{"formula": "Na2ScInCl6", "sg": "#146", "case": "uniaxial strain ε = +0.75% along [1-100]", "xc": "DFT-PBEsol", "mean transverse strain [%]": -0.309}
{"formula": "Al5PAs4", "sg": "R-3m", "case": "+1.2% uniaxial strain along [0001]", "xc": "DFT-r2SCAN", "mean transverse strain [%]": -0.329}
{"formula": "nine-layer rhombohedral barium ruthenate", "case": "uniaxial strain ε = -0.75% along [1-100]", "xc": "DFT-r2SCAN", "mean transverse strain [%]": 0.211}
{"formula": "15R-zinc sulfide", "sg": "#160", "case": "uniaxial strain ε = +0.75% along [0001]", "xc": "DFT-HSE06", "mean transverse strain [%]": -0.091}
{"formula": "MgLuPd4In2", "sg": "#166", "case": "uniaxial strain ε = -0.75% along [0001]", "xc": "DFT-r2SCAN", "mean transverse strain [%]": 0.205}
{"formula": "Mg2SiS4", "sg": "#164", "case": "uniaxial strain ε = +2% along [11-20]", "xc": "DFT-HSE06", "mean transverse strain [%]": -0.551}
{"formula": "PdNiSn4", "sg": "P4/mmm", "case": "+1.5% uniaxial strain along [001]", "xc": "DFT-r2SCAN", "mean transverse strain [%]": -0.452}
{"formula": "tetragonal TiRh", "case": "uniaxial strain ε = +3% along [001]", "xc": "DFT-r2SCAN", "mean transverse strain [%]": -1.028}
{"formula": "Zr3ReAl3Si2", "sg": "P-62m", "case": "+3% uniaxial strain along [0001]", "xc": "DFT-r2SCAN", "mean transverse strain [%]": -0.879}
{"formula": "PbGe2Si5", "sg": "#25", "case": "uniaxial strain ε = +1.2% along [001]", "xc": "DFT-r2SCAN", "mean transverse strain [%]": -0.351}
{"formula": "1T-niobium ditelluride", "case": "uniaxial strain ε = -2.4% along [11-20]", "xc": "r²SCAN+D3(BJ)", "mean transverse strain [%]": 0.646}
{"formula": "Au2SnSb", "sg": "#123", "case": "uniaxial strain ε = +1.6% along [110]", "xc": "DFT-r2SCAN", "mean transverse strain [%]": -0.297}
{"formula": "LaPtPb2Si", "sg": "#107", "case": "uniaxial strain ε = -1.2% along [110]", "xc": "DFT-r2SCAN", "mean transverse strain [%]": 0.409}
{"formula": "Co2PtPd", "sg": "#123", "case": "uniaxial strain ε = -1% along [001]", "xc": "DFT-PBEsol", "mean transverse strain [%]": 0.312}
{"formula": "LuCu2O4", "sg": "#88", "case": "uniaxial strain ε = -1% along [001]", "xc": "DFT-r2SCAN", "mean transverse strain [%]": 0.334}
{"formula": "ScSbS", "sg": "P4/nmm", "case": "+4.5% uniaxial strain along [001]", "xc": "DFT-r2SCAN", "mean transverse strain [%]": -0.608}